Simulation summary

interstitial N at the Σ5 (210)[001] symmetric tilt grain boundary in CsCl-type NiAl, one solute atom per 0.73 nm² by PBEsol (remark: not checked against measurements) -> effect of solute on work of separation, per solute atom, Rice-Wang (positive = cohesion-enhancing, negative = embrittling), ground-state solute site on either fracture surface -0.64 eV
W-doped Rh Σ5 (210)[001] symmetric tilt grain boundary (fcc), area per solute atom of 0.81 nm² by PBEsol (remark: only its sign in r2SCAN was checked against measurements) -> effect of solute on work of separation, per solute atom, Rice-Wang (positive = cohesion-enhancing, negative = embrittling), ground-state solute site on either fracture surface -0.19 eV
H at the [12̄10](101̄2) STGB in hcp Ru (tilt axis [12̄10], boundary plane (101̄2)), area per solute atom of 0.69 nm² by RPBE (remark: only its sign in r2SCAN was checked against measurements) -> Rice-Wang change in work of separation per solute atom, solute left in its as-cleaved position (negative if embrittling) -0.67 eV
Si substituting for Al at the coincidence interface of Al-terminated θ-CuAl2(001) with TiN(001), one impurity atom per 0.72 nm², near-coincidence match of 1:4 surface cells, in-plane rotation 0°, misfit accommodated by straining TiN 0.3% and 0.3% by RPBE (remark: the same calculation in r2SCAN missed its lab check; an idealized interface, with no sites tried inside the TiN) -> Rice-Wang change in cleavage work per impurity atom (negative when embrittling), impurity left on the TiN side of the cleaved interface 0.93 eV
Bi segregated at the Σ7 (321)[1̄11] symmetric tilt grain boundary in fcc Al, area per solute atom of 1.19 nm² by RPBE (remark: only its sign in r2SCAN was checked against measurements) -> effect of solute on work of separation, per solute atom, Rice-Wang (positive = cohesion-enhancing, negative = embrittling), ground-state solute site on either fracture surface -1.12 eV
Mn at the Σ9 symmetric tilt grain boundary with [11̄0] tilt axis and (114) habit plane in fcc Ir, area per solute atom of 1.25 nm² by RPBE (remark: only its sign in r2SCAN was checked against measurements; the parted cell's thin grains changed as it relaxed) -> effect of solute on work of separation, per solute atom, Rice-Wang (positive = cohesion-enhancing, negative = embrittling), ground-state solute site on either fracture surface -0.09 eV
interstitial N at the coincidence interface of tetragonal MoSi2(110) with two sheets of graphene, 0.71 nm² per solute atom, 4:13 coincidence of surface unit cells, 13.9° in-plane rotation, strain in graphene of 2.1% and 1.8% by r²SCAN+rVV10 (remark: the same calculation in r2SCAN missed its lab check; an idealized interface, with no sites tried inside the graphene) -> Rice–Wang ΔW_sep per solute atom (solute on the graphene fracture surface, < 0 if embrittling) 5.63 eV, change in the work of separation per area (solute on the graphene fracture surface) 1.28 J/m²
B-doped Cu Σ5 (310)[001] symmetric tilt grain boundary (fcc), area per solute atom of 0.81 nm² by PBEsol (remark: only its sign in r2SCAN was checked against measurements) -> effect of solute on work of separation, per solute atom, Rice-Wang (positive = cohesion-enhancing, negative = embrittling), ground-state solute site on either fracture surface 0.63 eV
substitutional Mg on the Al site at the Σ3 (112)[11̄0] symmetric tilt grain boundary of CsCl-type RuAl, area per solute atom of 0.87 nm² by PBEsol (remark: not checked against measurements) -> effect of solute on work of separation, per solute atom, Rice-Wang (positive = cohesion-enhancing, negative = embrittling), ground-state solute site on either fracture surface -0.76 eV
Cl at the coincidence interface of Ru(0001) with β-Si3N4(0001), one solute atom per 1.58 nm², matched at 25:3 surface cells, rotated by 30°, Si3N4 strained by 2.6% and 2.6% by r2SCAN (remark: this method missed its lab check; an idealized interface, with no sites tried inside the Si3N4; includes a transfer of charge that parted faces wouldn't have) -> Rice-Wang change in cleavage work per impurity atom (negative when embrittling), impurity left on the Si₃N₄ side of the cleaved interface -3.02 eV, ΔW_sep/A, solute on the Si₃N₄ fracture surface -0.31 J/m^2
chlorine on Mo sites in the tetragonal MoSi₂(110) / Ta-terminated WC-type TaN(0001) coincidence interface, one impurity atom per 0.71 nm², near-coincidence match of 4:9 surface cells, in-plane rotation 0.1°, misfit accommodated by straining TaN 2.8% and 2.5% by PBEsol (remark: the same calculation in r2SCAN missed its lab check; an idealized interface, with no sites tried inside the TaN; the conductor would break within itself first) -> Rice-Wang change in cleavage work per impurity atom (negative when embrittling), impurity left on the MoSi₂ side of the cleaved interface -3.43 eV
interstitial O at the metastable form of the coincidence interface of C54 TiSi2(001) with N-terminated TiN(111), one solute atom per 1.38 nm², matched at 7:19 surface cells, rotated by 4.2°, TiN strained by -3.1% and -3.6%, with a the shortest axis and c the longest by RPBE (remark: the same calculation in r2SCAN missed its lab check; an idealized interface, with no sites tried inside the TiN; the clean interface may be only metastable; the fracture surfaces are metastable; the host has moments that may be an artifact; the conductor would break within itself first) -> Rice-Wang change in cleavage work per impurity atom (negative when embrittling), impurity left on the TiN side of the cleaved interface 2.61 eV
Ti in bcc Mo at the Σ = 3 symmetric tilt boundary, GB plane (112), rotation axis [11̄0], area per solute atom of 0.73 nm² by RPBE (remark: only its sign in r2SCAN was checked against measurements) -> effect of solute on work of separation, per solute atom, Rice-Wang (positive = cohesion-enhancing, negative = embrittling), ground-state solute site on either fracture surface -0.13 eV
titanium substituted for silicon at the (110) twin boundary in MnP-structured NiSi, area per solute atom of 0.68 nm² by RPBE (remark: not checked against measurements; the fracture surfaces are metastable) -> Rice-Wang change in work of separation per solute atom, solute left in its as-cleaved position (negative if embrittling) 0.54 eV
interstitial H at the metastable form of the coincidence interface of C54 TiSi2(001) with N-terminated wurtzite AlN(000-1), one solute atom per 0.79 nm², matched at 4:9 surface cells, rotated by 0.1°, AlN strained by 2.5% and 1.9%, with a the shortest axis and c the longest by RPBE (remark: the same calculation in r2SCAN missed its lab check; an idealized interface, with no sites tried inside the AlN; the clean interface may be only metastable; the conductor would break within itself first; includes a transfer of charge that parted faces wouldn't have) -> Rice-Wang change in cleavage work per impurity atom (negative when embrittling), impurity left on the AlN side of the cleaved interface -2.07 eV
Ir(111)/Si-terminated 3C-SiC(111) coincidence interface containing P, one impurity atom per 0.77 nm², near-coincidence match of 4:3 surface cells, in-plane rotation 30°, misfit accommodated by straining SiC 1.9% and 1.9% by PBEsol (remark: the same calculation in r2SCAN missed its lab check; an idealized interface, with no sites tried inside the SiC; the conductor would break within itself first; includes a transfer of charge that parted faces wouldn't have) -> Rice-Wang change in cleavage work per impurity atom (negative when embrittling), impurity left on the SiC side of the cleaved interface -2.15 eV
F at the W/TiN coincidence phase boundary, (110) plane of W against the N-terminated (111) plane of TiN, one impurity atom per 0.99 nm², near-coincidence match of 14:13 surface cells, in-plane rotation 0.8°, misfit accommodated by straining TiN 0.8% and -2.2% by PBEsol (remark: the same calculation in r2SCAN missed its lab check; an idealized interface, with no sites tried inside the TiN) -> effect of solute on work of separation, per solute atom, Rice-Wang (positive = cohesion-enhancing, negative = embrittling), W-side fracture surface carrying the solute -3.48 eV
Mn substituting for Cu at the (211) twin boundary in θ-CuAl₂, area per solute atom of 0.74 nm² by RPBE (remark: not checked against measurements) -> effect of solute on work of separation, per solute atom, Rice-Wang (positive = cohesion-enhancing, negative = embrittling), ground-state solute site on either fracture surface -0.09 eV
Rh(111)/double-layer graphene coincidence interface containing Si, 0.81 nm² per solute atom, 13:16 coincidence of surface unit cells, 13.9° in-plane rotation, strain in graphene of -1.6% and -1.6% by RPBE+D4 (remark: the same calculation in r2SCAN missed its lab check; an idealized interface, with no sites tried inside the graphene) -> Rice–Wang ΔW_sep per solute atom (solute on the graphene fracture surface, < 0 if embrittling) 6.24 eV
S substituting for Co at the coincidence interface of Si-terminated CoSi2(111) with two sheets of graphene, 1.10 nm² per solute atom, 3:7 coincidence of surface unit cells, 10.9° in-plane rotation, strain in graphene of 0.1% and 0.1% by RPBE+D4 (remark: the same calculation in r2SCAN missed its lab check; an idealized interface, with no sites tried inside the graphene) -> Rice-Wang change in cleavage work per impurity atom (negative when embrittling), impurity left on the CoSi₂ side of the cleaved interface -0.39 eV
B substituting for Si at the (103)[010] symmetric tilt grain boundary in C11b MoSi2, one solute atom per 0.99 nm² by PBEsol (remark: not checked against measurements) -> effect of solute on work of separation, per solute atom, Rice-Wang (positive = cohesion-enhancing, negative = embrittling), ground-state solute site on either fracture surface -0.03 eV
S-doped Ag Σ5 (310)[001] symmetric tilt grain boundary (fcc), area per solute atom of 1.07 nm² by RPBE (remark: only its sign in r2SCAN was checked against measurements) -> Rice-Wang change in work of separation per solute atom, solute left in its as-cleaved position (negative if embrittling) -0.78 eV
carbon on Si sites in the tetragonal MoSi₂(110) / Ti-terminated TiN(111) coincidence interface, one impurity atom per 0.71 nm², near-coincidence match of 4:9 surface cells, in-plane rotation 0.1°, misfit accommodated by straining TiN 0.9% and 0.6% by PBEsol (remark: the same calculation in r2SCAN missed its lab check; an idealized interface, with no sites tried inside the TiN; the conductor would break within itself first) -> Rice-Wang change in cleavage work per impurity atom (negative when embrittling), impurity left on the TiN side of the cleaved interface -0.46 eV
interstitial C at the Σ11 (113)[1-10] symmetric tilt grain boundary in L12 Al3Sc, one solute atom per 1.11 nm² by RPBE (remark: not checked against measurements) -> effect of solute on work of separation, per solute atom, Rice-Wang (positive = cohesion-enhancing, negative = embrittling), ground-state solute site on either fracture surface -0.27 eV
Cl segregant at the N-terminated Cu(111)/WC-type TaN(0001) coincidence interface, one impurity atom per 0.66 nm², near-coincidence match of 4:3 surface cells, in-plane rotation 30°, misfit accommodated by straining TaN -0.6% and -0.6% by PBEsol (remark: the same calculation in r2SCAN missed its lab check; an idealized interface, with no sites tried inside the TaN; the fracture surfaces are metastable) -> Rice-Wang change in cleavage work per impurity atom (negative when embrittling), impurity left on the TaN side of the cleaved interface -4.79 eV
substitutional Cl on Si sites at the CoSi(001)/TiN(111) interface (B20 CoSi, N-terminated TiN), one impurity atom per 1.15 nm², near-coincidence match of 6:15 surface cells, in-plane rotation 0°, misfit accommodated by straining TiN 1.5% and -2.4% by r2SCAN (remark: this method missed its lab check; an idealized interface, with no sites tried inside the TiN; the host has moments that may be an artifact; the interface was relaxed in a higher electronic state) -> Rice-Wang change in cleavage work per impurity atom (negative when embrittling), impurity left on the CoSi side of the cleaved interface -2.83 eV, ΔW_sep/A, solute on the CoSi fracture surface -0.39 J/m^2
Ru-segregated Cu(111)/3C-SiC(1̄1̄1̄) coincidence interface, C-terminated, one impurity atom per 0.72 nm², near-coincidence match of 13:9 surface cells, in-plane rotation 13.9°, misfit accommodated by straining SiC -1.4% and -1.4% by PBEsol (remark: the same calculation in r2SCAN missed its lab check; an idealized interface, with no sites tried inside the SiC; includes a transfer of charge that parted faces wouldn't have) -> Rice-Wang change in cleavage work per impurity atom (negative when embrittling), impurity left on the SiC side of the cleaved interface -0.09 eV
C at the coincidence interface of Ir(111) with Ta-terminated WC-type TaN(0001), one solute atom per 1.02 nm², matched at 16:13 surface cells, rotated by 13.9°, TaN strained by 2.7% and 2.7% by PBEsol (remark: the same calculation in r2SCAN missed its lab check; an idealized interface, with no sites tried inside the TaN; the conductor would break within itself first) -> Rice-Wang change in cleavage work per impurity atom (negative when embrittling), impurity left on the TaN side of the cleaved interface -0.79 eV
interstitial B at the coincidence interface of Si-terminated NiSi2(111) with Ti-terminated TiN(111), one impurity atom per 0.88 nm², near-coincidence match of 7:12 surface cells, in-plane rotation 10.9°, misfit accommodated by straining TiN -2.8% and -2.8% by r2SCAN (remark: this method missed its lab check; an idealized interface, with no sites tried inside the TiN; the conductor would break within itself first; a host atom has crossed to the other face) -> Rice-Wang change in cleavage work per impurity atom (negative when embrittling), impurity left on the TiN side of the cleaved interface -0.46 eV, ΔW_sep/A, solute on the TiN fracture surface -0.08 J/m^2
interstitial H at the coincidence interface of tetragonal MoSi2(110) with β-Si3N4(0001), one impurity atom per 0.53 nm², near-coincidence match of 3:1 surface cells, in-plane rotation 29.9°, misfit accommodated by straining Si₃N₄ 3.1% and 2.8% by PBEsol (remark: the same calculation in r2SCAN missed its lab check; an idealized interface, with no sites tried inside the Si3N4; the fracture surfaces are metastable) -> Rice-Wang change in cleavage work per impurity atom (negative when embrittling), impurity left on the MoSi₂ side of the cleaved interface 0.14 eV
Co at the coincidence boundary between Cu (111) and Ti (0001), 0.66 nm² of interface per solute atom, supercell with 4:3 surface cells, rotation angle 30°, in-plane strains in Ti of -0.6% and -0.6% by RPBE (remark: the same calculation in r2SCAN missed its lab check; an idealized interface, with no sites tried inside the Ti; the conductor would break within itself first) -> effect of solute on work of separation, per solute atom, Rice-Wang (positive = cohesion-enhancing, negative = embrittling), Cu-side fracture surface carrying the solute 0.51 eV
O at the coincidence-site interface joining Mo(001) to TiN(001), one impurity atom per 0.79 nm², near-coincidence match of 8:9 surface cells, in-plane rotation 45°, misfit accommodated by straining TiN -0.7% and -0.7% by r2SCAN (remark: this method missed its lab check; an idealized interface, with no sites tried inside the TiN) -> Rice-Wang change in cleavage work per impurity atom (negative when embrittling), impurity left on the TiN side of the cleaved interface 0.16 eV, ΔW_sep/A, solute on the TiN fracture surface 0.03 J/m^2